Simulation summary

Q: What does DFT-HSE06 give for Si-site Sc neighboring Si-site vanadium in 4H-SiC (in its lowest form at each charge) (remark: its two charges lie on unlike sites or axes; not checked against measurements)?
A: The transition level above the valence band top at a hydrostatic volume change of -1.5% (+1/0) is 0.064 eV, the transition level above the valence band top at a hydrostatic volume change of +1.5% (+1/0) is 0.043 eV, the transition level above the valence band top at -2% biaxial strain in the (001) plane (+1/0) is 0.049 eV, the transition level above the valence band top at -1% strain under uniaxial stress along [100] in the most favourable orientation (+1/0) is 0.002 eV and the transition level above the valence band top at +1% strain under uniaxial stress along [100] in the most favourable orientation (+1/0) is 0.017 eV.